Within G0W0@ωB97X-D3(BJ)//ωB97X-D3(BJ), gaseous PtMe3(OH) (name: hydroxotrimethylplatinum) (remark: not checked against measurements) is found to have a binding energy of occupied level 13 (counted from the highest, with levels of like energy grouped) of 15.9 eV, a binding energy of occupied level 14 (counted from the highest, with levels of like energy grouped) of 21.8 eV, a binding energy of occupied level 15 (counted from the highest, with levels of like energy grouped) of 22.4 eV, a binding energy of occupied level 16 (counted from the highest, with levels of like energy grouped) of 22.9 eV and a binding energy of occupied level 17 (counted from the highest, with levels of like energy grouped) of 28.8 eV. gaseous Cu(acac)(PH3) (name: (acetylacetonato)(phosphine)copper) was studied in G0W0@ωB97X-D3(BJ)//ωB97X-D3(BJ) (remark: not checked against measurements), where its binding energy of occupied level 13 (counted from the highest, with levels of like energy grouped) equals 14.0 eV, its binding energy of occupied level 14 (counted from the highest, with levels of like energy grouped) equals 14.6 eV, its binding energy of occupied level 15 (counted from the highest, with levels of like energy grouped) equals 14.7 eV, its binding energy of occupied level 16 (counted from the highest, with levels of like energy grouped) equals 15.5 eV, its binding energy of occupied level 17 (counted from the highest, with levels of like energy grouped) equals 15.7 eV and its binding energy of occupied level 18 (counted from the highest, with levels of like energy grouped) equals 16.9 eV. Within G0W0@ωB97X-D3(BJ)//ωB97X-D3(BJ), gaseous Ru(NMe2) (name: (dimethylamido)ruthenium) (remark: not checked against measurements) is found to have a binding energy of occupied level 13 (counted from the highest, with levels of like energy grouped) of 15.0 eV, a binding energy of occupied level 14 (counted from the highest, with levels of like energy grouped) of 15.3 eV, a binding energy of occupied level 15 (counted from the highest, with levels of like energy grouped) of 19.4 eV, a binding energy of occupied level 16 (counted from the highest, with levels of like energy grouped) of 22.4 eV and a binding energy of occupied level 17 (counted from the highest, with levels of like energy grouped) of 26.7 eV. Within G0W0@ωB97X-D3(BJ)//ωB97X-D3(BJ), gaseous Zr(NHtBu)(OMe)3 (name: (tert-butylamido)trimethoxozirconium) (remark: not checked against measurements) is found to have a binding energy of occupied level 13 (counted from the highest, with levels of like energy grouped) of 15.2 eV, a binding energy of occupied level 14 (counted from the highest, with levels of like energy grouped) of 15.4 eV, a binding energy of occupied level 15 (counted from the highest, with levels of like energy grouped) of 15.8 eV, a binding energy of occupied level 16 (counted from the highest, with levels of like energy grouped) of 18.0 eV, a binding energy of occupied level 17 (counted from the highest, with levels of like energy grouped) of 21.6 eV and a binding energy of occupied level 18 (counted from the highest, with levels of like energy grouped) of 22.2 eV. Within G0W0@ωB97X-D3(BJ)//ωB97X-D3(BJ), gaseous SiCl2I (name: dichloroiodosilyl radical) (remark: not checked against measurements) is found to have a binding energy of occupied level 13 (counted from the highest, with levels of like energy grouped) of 17.4 eV, a binding energy of occupied level 14 (counted from the highest, with levels of like energy grouped) of 21.9 eV, a binding energy of occupied level 15 (counted from the highest, with levels of like energy grouped) of 25.5 eV and a binding energy of occupied level 16 (counted from the highest, with levels of like energy grouped) of 26.3 eV. gaseous Cr(CO)5(OH2) (name: aquapentacarbonylchromium) was studied in G0W0@ωB97X-D3(BJ)//ωB97X-D3(BJ) (remark: not checked against measurements), where its binding energy of occupied level 13 (counted from the highest, with levels of like energy grouped) equals 19.2 eV, its binding energy of occupied level 14 (counted from the highest, with levels of like energy grouped) equals 20.4 eV, its binding energy of occupied level 15 (counted from the highest, with levels of like energy grouped) equals 33.8 eV and its binding energy of occupied level 16 (counted from the highest, with levels of like energy grouped) equals 34.4 eV. Within G0W0@ωB97X-D3(BJ)//ωB97X-D3(BJ), gaseous PtMe2(PMe3) (name: dimethyl(trimethylphosphine)platinum) (remark: not checked against measurements) is found to have a binding energy of occupied level 13 (counted from the highest, with levels of like energy grouped) of 15.7 eV, a binding energy of occupied level 14 (counted from the highest, with levels of like energy grouped) of 18.3 eV, a binding energy of occupied level 15 (counted from the highest, with levels of like energy grouped) of 20.4 eV, a binding energy of occupied level 16 (counted from the highest, with levels of like energy grouped) of 21.6 eV, a binding energy of occupied level 17 (counted from the highest, with levels of like energy grouped) of 22.9 eV and a binding energy of occupied level 18 (counted from the highest, with levels of like energy grouped) of 24.7 eV. Within G0W0@ωB97X-D3(BJ)//ωB97X-D3(BJ), gaseous FeOBr (name: bromooxoiron) (remark: not checked against measurements) is found to have a binding energy of occupied level 13 (counted from the highest, with levels of like energy grouped) of 27.4 eV and a binding energy of occupied level 14 (counted from the highest, with levels of like energy grouped) of 29.4 eV. Within G0W0@ωB97X-D3(BJ)//ωB97X-D3(BJ), gaseous SiF2(NMe2) (name: (dimethylamido)difluorosilicon) (remark: not checked against measurements) is found to have a binding energy of occupied level 13 (counted from the highest, with levels of like energy grouped) of 16.5 eV, a binding energy of occupied level 14 (counted from the highest, with levels of like energy grouped) of 17.3 eV, a binding energy of occupied level 15 (counted from the highest, with levels of like energy grouped) of 17.3 eV, a binding energy of occupied level 16 (counted from the highest, with levels of like energy grouped) of 18.9 eV, a binding energy of occupied level 17 (counted from the highest, with levels of like energy grouped) of 21.5 eV and a binding energy of occupied level 18 (counted from the highest, with levels of like energy grouped) of 23.6 eV. gaseous Ni(CO)3(thf) (name: tricarbonyl(tetrahydrofuran)nickel) was studied in G0W0@ωB97X-D3(BJ)//ωB97X-D3(BJ) (remark: not checked against measurements), where its binding energy of occupied level 13 (counted from the highest, with levels of like energy grouped) equals 15.7 eV, its binding energy of occupied level 14 (counted from the highest, with levels of like energy grouped) equals 16.2 eV, its binding energy of occupied level 15 (counted from the highest, with levels of like energy grouped) equals 17.5 eV, its binding energy of occupied level 16 (counted from the highest, with levels of like energy grouped) equals 18.5 eV, its binding energy of occupied level 17 (counted from the highest, with levels of like energy grouped) equals 18.8 eV and its binding energy of occupied level 18 (counted from the highest, with levels of like energy grouped) equals 20.2 eV. Within G0W0@ωB97X-D3(BJ)//ωB97X-D3(BJ), gaseous HfCl4(C2H4) (name: tetrachloro(ethylene)hafnium) (remark: not checked against measurements) is found to have a binding energy of occupied level 13 (counted from the highest, with levels of like energy grouped) of 24.9 eV and a binding energy of occupied level 14 (counted from the highest, with levels of like energy grouped) of 25.2 eV. Within G0W0@ωB97X-D3(BJ)//ωB97X-D3(BJ), gaseous Mo(OEt) (name: ethoxomolybdenum) (remark: not checked against measurements) is found to have a binding energy of occupied level 13 (counted from the highest, with levels of like energy grouped) of 19.9 eV, a binding energy of occupied level 14 (counted from the highest, with levels of like energy grouped) of 23.6 eV and a binding energy of occupied level 15 (counted from the highest, with levels of like energy grouped) of 29.4 eV. Within G0W0@ωB97X-D3(BJ)//ωB97X-D3(BJ), gaseous WO2(OtBu)2 (name: bis(tert-butoxo)dioxotungsten) (remark: not checked against measurements) is found to have a binding energy of occupied level 13 (counted from the highest, with levels of like energy grouped) of 13.8 eV, a binding energy of occupied level 14 (counted from the highest, with levels of like energy grouped) of 13.9 eV, a binding energy of occupied level 15 (counted from the highest, with levels of like energy grouped) of 13.9 eV, a binding energy of occupied level 16 (counted from the highest, with levels of like energy grouped) of 14.4 eV, a binding energy of occupied level 17 (counted from the highest, with levels of like energy grouped) of 14.6 eV and a binding energy of occupied level 18 (counted from the highest, with levels of like energy grouped) of 15.9 eV. gaseous Ge(hmds)(OH) (name: (bis(trimethylsilyl)amido)(hydroxo)germanium) was studied in G0W0@ωB97X-D3(BJ)//ωB97X-D3(BJ), where its binding energy of occupied level 13 (counted from the highest, with levels of like energy grouped) equals 14.2 eV, its binding energy of occupied level 14 (counted from the highest, with levels of like energy grouped) equals 14.4 eV, its binding energy of occupied level 15 (counted from the highest, with levels of like energy grouped) equals 14.4 eV, its binding energy of occupied level 16 (counted from the highest, with levels of like energy grouped) equals 14.9 eV, its binding energy of occupied level 17 (counted from the highest, with levels of like energy grouped) equals 15.4 eV and its binding energy of occupied level 18 (counted from the highest, with levels of like energy grouped) equals 16.3 eV. gaseous HfCp2(OH) (name: bis(cyclopentadienyl)(hydroxo)hafnium) was studied in G0W0@ωB97X-D3(BJ)//ωB97X-D3(BJ) (remark: not checked against measurements), where its binding energy of occupied level 13 (counted from the highest, with levels of like energy grouped) equals 17.5 eV, its binding energy of occupied level 14 (counted from the highest, with levels of like energy grouped) equals 17.9 eV, its binding energy of occupied level 15 (counted from the highest, with levels of like energy grouped) equals 22.5 eV, its binding energy of occupied level 16 (counted from the highest, with levels of like energy grouped) equals 26.8 eV, its binding energy of occupied level 17 (counted from the highest, with levels of like energy grouped) equals 28.8 eV and its binding energy of occupied level 18 (counted from the highest, with levels of like energy grouped) equals 38.7 eV. gaseous Ru(CO)(tBu-dad) (name: carbonyl(1,4-di-tert-butyl-1,4-diazabutadiene)ruthenium) was studied in G0W0@ωB97X-D3(BJ)//ωB97X-D3(BJ) (remark: not checked against measurements; a ground state's spin is unsure), where its binding energy of occupied level 13 (counted from the highest, with levels of like energy grouped) equals 13.2 eV, its binding energy of occupied level 14 (counted from the highest, with levels of like energy grouped) equals 13.9 eV, its binding energy of occupied level 15 (counted from the highest, with levels of like energy grouped) equals 14.0 eV, its binding energy of occupied level 16 (counted from the highest, with levels of like energy grouped) equals 14.2 eV, its binding energy of occupied level 17 (counted from the highest, with levels of like energy grouped) equals 14.3 eV and its binding energy of occupied level 18 (counted from the highest, with levels of like energy grouped) equals 14.5 eV. Within G0W0@ωB97X-D3(BJ)//ωB97X-D3(BJ), gaseous WCl5(OtBu) (name: (tert-butoxo)pentachlorotungsten) (remark: not checked against measurements) is found to have a binding energy of occupied level 13 (counted from the highest, with levels of like energy grouped) of 15.2 eV, a binding energy of occupied level 14 (counted from the highest, with levels of like energy grouped) of 16.5 eV, a binding energy of occupied level 15 (counted from the highest, with levels of like energy grouped) of 17.4 eV, a binding energy of occupied level 16 (counted from the highest, with levels of like energy grouped) of 20.1 eV, a binding energy of occupied level 17 (counted from the highest, with levels of like energy grouped) of 23.4 eV and a binding energy of occupied level 18 (counted from the highest, with levels of like energy grouped) of 24.4 eV. Within G0W0@ωB97X-D3(BJ)//ωB97X-D3(BJ), gaseous AsCl2(OEt) (name: dichloro(ethoxy)arsine) is found to have a binding energy of occupied level 13 (counted from the highest, with levels of like energy grouped) of 16.7 eV and a binding energy of occupied level 14 (counted from the highest, with levels of like energy grouped) of 19.5 eV. gaseous TiF4(py) (name: tetrafluoro(pyridine)titanium) was studied in G0W0@ωB97X-D3(BJ)//ωB97X-D3(BJ) (remark: not checked against measurements), where its binding energy of occupied level 13 (counted from the highest, with levels of like energy grouped) equals 16.0 eV, its binding energy of occupied level 14 (counted from the highest, with levels of like energy grouped) equals 17.1 eV, its binding energy of occupied level 15 (counted from the highest, with levels of like energy grouped) equals 17.2 eV, its binding energy of occupied level 16 (counted from the highest, with levels of like energy grouped) equals 18.8 eV, its binding energy of occupied level 17 (counted from the highest, with levels of like energy grouped) equals 21.5 eV and its binding energy of occupied level 18 (counted from the highest, with levels of like energy grouped) equals 25.2 eV. Within G0W0@ωB97X-D3(BJ)//ωB97X-D3(BJ), gaseous RuBr2(CO)2 (name: dibromodicarbonylruthenium) (remark: not checked against measurements) is found to have a binding energy of occupied level 13 (counted from the highest, with levels of like energy grouped) of 23.5 eV and a binding energy of occupied level 14 (counted from the highest, with levels of like energy grouped) of 36.0 eV. gaseous Rh(iPr-amd) (name: (N,N'-diisopropylacetamidinato)rhodium) was studied in G0W0@ωB97X-D3(BJ)//ωB97X-D3(BJ) (remark: not checked against measurements; a ground state's spin is unsure; spin-contaminated), where its binding energy of occupied level 13 (counted from the highest, with levels of like energy grouped) equals 12.7 eV, its binding energy of occupied level 14 (counted from the highest, with levels of like energy grouped) equals 13.5 eV, its binding energy of occupied level 15 (counted from the highest, with levels of like energy grouped) equals 13.6 eV, its binding energy of occupied level 16 (counted from the highest, with levels of like energy grouped) equals 14.1 eV, its binding energy of occupied level 17 (counted from the highest, with levels of like energy grouped) equals 14.5 eV and its binding energy of occupied level 18 (counted from the highest, with levels of like energy grouped) equals 15.1 eV. Within G0W0@ωB97X-D3(BJ)//ωB97X-D3(BJ), gaseous Ti(NMe2)2(OH) (name: bis(dimethylamido)(hydroxo)titanium) (remark: not checked against measurements) is found to have a binding energy of occupied level 13 (counted from the highest, with levels of like energy grouped) of 15.3 eV, a binding energy of occupied level 14 (counted from the highest, with levels of like energy grouped) of 15.7 eV, a binding energy of occupied level 15 (counted from the highest, with levels of like energy grouped) of 16.2 eV, a binding energy of occupied level 16 (counted from the highest, with levels of like energy grouped) of 19.7 eV, a binding energy of occupied level 17 (counted from the highest, with levels of like energy grouped) of 22.7 eV and a binding energy of occupied level 18 (counted from the highest, with levels of like energy grouped) of 27.0 eV. gaseous MoCpH(CO)3 (name: tricarbonyl(cyclopentadienyl)hydridomolybdenum) was studied in G0W0@ωB97X-D3(BJ)//ωB97X-D3(BJ) (remark: not checked against measurements), where its binding energy of occupied level 13 (counted from the highest, with levels of like energy grouped) equals 18.3 eV, its binding energy of occupied level 14 (counted from the highest, with levels of like energy grouped) equals 18.6 eV, its binding energy of occupied level 15 (counted from the highest, with levels of like energy grouped) equals 18.7 eV, its binding energy of occupied level 16 (counted from the highest, with levels of like energy grouped) equals 23.2 eV, its binding energy of occupied level 17 (counted from the highest, with levels of like energy grouped) equals 27.6 eV and its binding energy of occupied level 18 (counted from the highest, with levels of like energy grouped) equals 34.0 eV. Within G0W0@ωB97X-D3(BJ)//ωB97X-D3(BJ), gaseous SiH2(OEt) (name: ethoxodihydridosilicon) (remark: not checked against measurements) is found to have a binding energy of occupied level 13 (counted from the highest, with levels of like energy grouped) of 20.9 eV, a binding energy of occupied level 14 (counted from the highest, with levels of like energy grouped) of 24.5 eV and a binding energy of occupied level 15 (counted from the highest, with levels of like energy grouped) of 31.3 eV.